First-principles data

InGaZnO4 in P2/m, Se on O's site, with its cations ordered, on the O site with 1 Ga + 3 In neighbours at a mean 2.15 Å, net spin 1 μB at charge +1 and 0 μB at charge 0, in a metastable form at charge +1; HSE06 (remark: one charge is never the lowest (negative U); the carrier changes its orbital on the way; such barriers missed their lab check, and real ones can be far lower); classical barrier for electron capture at charge state +1 (configuration-coordinate diagram): 0.30 eV; Marcus barrier for electron capture in charge state +1: 0.54 eV; Marcus barrier for hole capture in charge state 0: 0.00 eV
aqueous half-reaction [MoF5(H2O)] + e⁻ ⇌ [MoF5(H2O)]⁻; ωB97M-V/C-PCM//B3LYP-D4 with no outer waters and a literature proton hydration energy (remark: the same calculation in ωB97M-V/SMD missed its lab check); standard reduction potential E° versus the standard hydrogen electrode: 1.26 V
reaction cyclo[C(CH2CH3)CH2CH2CHCH]* → EtCpH* + H* on Ir(111), EtCpH: 1-ethylcyclopentadiene; rev-vdW-DF2; C-H bond length in the transition state (breaking bond): 1.46 angstrom; transition-state imaginary-mode wavenumber with immobile slab atoms, sign dropped: 695 1/cm; net adsorbate charge at the transition state from Bader analysis: -0.01 e; ΔZPE‡ (forward): -0.09 eV
c-silicon, Nb(i) defect, charge +2, spin 3/2, about Td symmetry, nucleus: Si with 4 Si at 2.35 to 2.44 Å and 1 Nb at 2.79 Å, 2.79 Å from the atom with the most spin, mean of 6 alike; DD-PBE0 on HSE06 geometries (remark: sensitive to the k-mesh); Voronoi spin population of the atom: 0.123 electrons